Calculated properties

crystal & space group & system & theory & remark & result \\
\hline
BaIrIn2 & Cmcm & r2SCAN structure, axes a < c < b & LAK + Boltzmann transport with a constant mean free path & not checked against measurements & transverse Lorentz-force magnetoresistance Δρ/ρ (mean over three axes, B × MFP = 100 T nm) 2.8 %; transverse Lorentz-force magnetoresistance Δρ/ρ (mean over three axes, B × MFP = 1000 T nm) 61 %; three-axis-averaged longitudinal orbital magnetoresistance at Bλ = 100 T·nm 1.1 %; three-axis-averaged longitudinal orbital magnetoresistance at Bλ = 1000 T·nm 18 % \\
polar orthorhombic (Pca21) HfO2 with Sc on 12.5% of the cation sites and Nb on 12.5% of the cation sites & - & stress-free, one quasi-random Hf24Sc4Nb4O64 cell, uniform polarization reversal with the polar and spacer layers swapping roles & PBEsol & the same calculation in r2SCAN+rVV10 missed its lab check; real films switch at far lower fields & forward intrinsic coercive field (maximum-slope estimate from the switching path) 13.4 MV/cm; E$_c$,int from the path's maximum slope, backward direction 15.7 MV/cm \\
Os & P63/mmc & free-standing 0.64 nm diameter [0001] nanowire, 10 atoms per repeat & PBEsol on rescaled r2SCAN geometries & not checked against measurements & formation energy per atom relative to the parent bulk crystal at 0 K 2.379 eV atom⁻¹; excess energy normalized by the nominal surface area at 0 K 4.39 J/m^2 \\
solid SiBr4 & - & molecular crystal, space group P21/c, 4 formula units per primitive cell & PBE0-D4//rev-vdW-DF2 & the same calculation in rev-vdW-DF2 missed its lab check on differences between like compounds & sublimation energy at 0 K without ZPE 69.3 kJ mol⁻¹; latent heat of sublimation at 298 K 64.5 kJ mol⁻¹; dispersion component (D4) of the static energy of sublimation 78.1 kJ mol⁻¹ \\